Calculations on MoS₂ (monolayer) after 1:2 replacement of sulfur by oxygen (11.5 S nm⁻² replaced) (lateral cell area of 1.40 nm²) with r²SCAN+rVV10 (remark: a rebuilt layer, which a real surface needn't reach) yield a shift of the vacuum level from the unmodified surface, relative to the potential deep in the slab of 0.56 eV.
Calculations on initially bare α-quartz SiO2(0001), closed by siloxane bridges, after adsorbing 1.4 HCl per nm² (1.44 nm² cell) with rev-vdW-DF2//r²SCAN+rVV10 (remark: a rebuilt layer, which a real surface needn't reach) yield a shift of the vacuum level from the unmodified surface, relative to the potential deep in the slab of -0.23 eV.
With RPBE//r²SCAN+rVV10, we obtain for MgO(100) from a bare start, with 5.7 O per nm² substituted, each by 2 Br (lateral cell area of 1.41 nm²) (remark: a rebuilt layer, which a real surface needn't reach) a shift of the vacuum level from the unmodified surface, relative to the potential deep in the slab of 1.99 eV.
Calculations on initially bare Si0.5Ge0.5(100), with buckled dimers (p(2×2)), after adsorbing 9.8 F per nm² (lateral cell area of 1.23 nm²) with r²SCAN+rVV10 (remark: a rebuilt layer, which a real surface needn't reach; one random arrangement of the alloy; this method missed its lab check on level shifts) yield a shift of the vacuum level from the unmodified surface, relative to the potential deep in the slab of 0.87 eV.
With RPBE//r²SCAN+rVV10, we obtain for the previously adsorbate-free (110) face of rutile-structure TiO₂ loaded with 7.8 HBr per square nanometer (lateral cell area of 1.15 nm²) (remark: sensitive to the slab's thickness) a shift of the vacuum level from the unmodified surface, relative to the potential deep in the slab of 1.14 eV.
Calculations on originally adsorbate-free amorphous InGaZnO₄ following oxygen-to-fluorine exchange (0.9 O removed per nm², 2 F added per O removed) (lateral cell area of 1.16 nm²) with RPBE//r²SCAN+rVV10 (remark: one patch of a glass that a learned potential made) yield a shift of the vacuum level from the unmodified surface, relative to the potential deep in the slab of -0.36 eV.
Calculations on initially clean GaN(10-10) with 1.0 adsorbed HCl molecules per nm² (lateral cell area of 0.99 nm²) with RPBE//r²SCAN+rVV10 yield a shift of the vacuum level from the unmodified surface, relative to the potential deep in the slab of 0.47 eV.
With RPBE//r²SCAN+rVV10, we obtain for initially bare Ge(100), with buckled dimers (p(2×2)), after adsorbing 4.7 HCl per nm² (1.28 nm² cell) (remark: a rebuilt layer, which a real surface needn't reach; r2SCAN+rVV10 missed its lab check on level shifts) a shift of the vacuum level from the unmodified surface, relative to the potential deep in the slab of 1.06 eV.
With rev-vdW-DF2//r²SCAN+rVV10, we obtain for initially bare monoclinic ZrO2(-111), after adsorbing 3.0 HCl per nm² (1.33 nm² cell) a shift of the vacuum level from the unmodified surface, relative to the potential deep in the slab of 0.48 eV.
Calculations on fluorine-modified α-MoO₃(010) (5.4 O/nm² of the bare surface replaced, each by 2 F) (lateral cell area of 1.29 nm²) with rev-vdW-DF2//r²SCAN+rVV10 (remark: a rebuilt layer, which a real surface needn't reach; the slab may be too thin) yield a shift of the vacuum level from the unmodified surface, relative to the potential deep in the slab of 0.04 eV.
Calculations on originally adsorbate-free amorphous HfO₂ following oxygen-to-bromine exchange (0.8 O removed per nm², 2 Br added per O removed) (lateral cell area of 1.20 nm²) with RPBE//r²SCAN+rVV10 (remark: one patch of a glass that a learned potential made) yield a shift of the vacuum level from the unmodified surface, relative to the potential deep in the slab of 0.52 eV.
Calculations on HCl-covered Si(100), 0.8 molecules/nm² adsorbed on the clean p(2×2) buckled-dimer reconstruction (lateral cell area of 1.18 nm²) with rev-vdW-DF2//r²SCAN+rVV10 (remark: r2SCAN+rVV10 missed its lab check on level shifts) yield a shift of the vacuum level from the unmodified surface, relative to the potential deep in the slab of 0.09 eV.
With HSE06//r²SCAN+rVV10, we obtain for an initially adsorbate-free β-Ga₂O₃(010) surface in a rearranged configuration, at an adsorbed HF loading of 15.3/nm² (lateral cell area of 1.37 nm²) (remark: a rebuilt layer, which a real surface needn't reach) a shift of the vacuum level from the unmodified surface, relative to the potential deep in the slab of -0.36 eV.
With RPBE//r²SCAN+rVV10, we obtain for the (0001) face of beta-Si₃N₄ bearing, per square nanometer, 6.0 F and 6.0 NH, then modified by adsorption of 4.0 HF per square nanometer (lateral cell area of 1.50 nm²) (remark: a rebuilt layer, which a real surface needn't reach) a shift of the vacuum level from the unmodified surface, relative to the potential deep in the slab of 0.19 eV.
Calculations on initially bare InP(110), after adsorbing 6.1 HCl per nm² (1.47 nm² cell) with RPBE//r²SCAN+rVV10 (remark: a rebuilt layer, which a real surface needn't reach; r2SCAN+rVV10 missed its lab check on level shifts) yield a shift of the vacuum level from the unmodified surface, relative to the potential deep in the slab of 0.89 eV.
Calculations on Br-substituted AlN(0001) (6.0 NH₂ replaced per nm², top Al initially 75% NH₂-capped and 25% NH₃-capped) (lateral cell area of 1.00 nm²) with RPBE//r²SCAN+rVV10 (remark: a rebuilt layer, which a real surface needn't reach; the polar slab has an unscreened field) yield a shift of the vacuum level from the unmodified surface, relative to the potential deep in the slab of 1.53 eV.
Calculations on diamond (100) surface, initially bare with (2×1) symmetric dimers, with 7.9 × 10¹⁴ H atoms/cm² adsorbed (lateral cell area of 1.01 nm²) with HSE06//r²SCAN+rVV10 (remark: r2SCAN+rVV10 missed its lab check on level shifts; r2SCAN+rVV10's magnetism here may be an artefact) yield a shift of the vacuum level from the unmodified surface, relative to the potential deep in the slab of -1.50 eV.
Calculations on initially bare wurtzite ZnO(10-10), after adsorbing 8.9 HBr per nm² (1.34 nm² cell) with HSE06//r²SCAN+rVV10 (remark: a rebuilt layer, which a real surface needn't reach) yield a shift of the vacuum level from the unmodified surface, relative to the potential deep in the slab of 1.50 eV.
With r²SCAN+rVV10, we obtain for (111)-oriented bixbyite-phase In₂O₃ with HF adsorbed on its previously bare surface at an areal density of 1.7 nm⁻² (lateral cell area of 1.78 nm²) a shift of the vacuum level from the unmodified surface, relative to the potential deep in the slab of -0.34 eV.
Calculations on hydroxylated rutile SnO2(110), with 4.7 terminal OH and 4.7 bridging OH per nm², after replacing 2.3 OH per nm² by F (1.29 nm² cell) with RPBE//r²SCAN+rVV10 (remark: sensitive to the slab's thickness) yield a shift of the vacuum level from the unmodified surface, relative to the potential deep in the slab of 0.52 eV.
With RPBE//r²SCAN+rVV10, we obtain for 4H-SiC(0001), with one H on each top Si atom, after adsorbing 6.1 HF per nm² (lateral cell area of 0.98 nm²) (remark: a rebuilt layer, which a real surface needn't reach; on the hexagonally stacked one of this polytype's two terraces; r2SCAN+rVV10 missed its lab check on level shifts) a shift of the vacuum level from the unmodified surface, relative to the potential deep in the slab of 0.68 eV.
Calculations on a rearranged form of amorphous Al2O3 with OH, after adsorbing 0.9 HCl per nm² (1.11 nm² cell) with r²SCAN+rVV10 (remark: a rebuilt layer, which a real surface needn't reach; one patch of a glass that a learned potential made) yield a shift of the vacuum level from the unmodified surface, relative to the potential deep in the slab of 0.94 eV.